Ca on Ge's site in diamond-cubic Ge in Fd-3m (charge -2, Ca relaxed off the site, like an interstitial beside a vacancy, no free-carrier scattering, 1e20 defects/cm³) was studied in r2SCAN + T-matrix and Boltzmann transport (remark: this method missed its lab check on dopants that give free carriers), where its drop in κ_lat at T = 300 K equals 60 % and its additional thermal resistivity at 300 K equals 24 m K/kW.